Simulation summary

Compound & Theory & Remark & Result \\
\hline
the reaction SiCl2I2* → SiCl2I* + I* on Si/Ti-terminated Ti5Si3(0001) & rev-vdW-DF2 & the program warned about an electronic state; it probably has a faster way to split; a reactant or product has no intact minimum & Si-I distance in the transition state (breaking bond) 3.40 Å; magnitude of the transition state's imaginary frequency (rigid slab) 66 cm-1; net Bader charge on the adsorbate in the transition state -1.18 e \\
the reaction cyclo[CH(SiI2)CHCHCHCH]* → cyclo[CH(SiI)CHCHCHCH]* + I* on Si/Ti-terminated C54-TiSi2(131) (axes a < b < c) & rev-vdW-DF2 & - & Si-I distance in the transition state (breaking bond) 3.72 Å; magnitude of the transition state's imaginary frequency (rigid slab) 34 cm-1; net Bader charge on the adsorbate in the transition state -1.83 e; zero-point correction to the forward barrier 0.00 eV \\